DFT results

Compound	Space group	Case	Theory	Remark	Near-Fermi-level density of states (DOS, window half-width ≈ 0.2 eV) [states/eV per atom]
PbSiGe2	P3m1	-2.4% uniaxial strain along [1-100]	PBE	doubtful: the k-mesh, or the interpolation on it, may be too coarse	0.142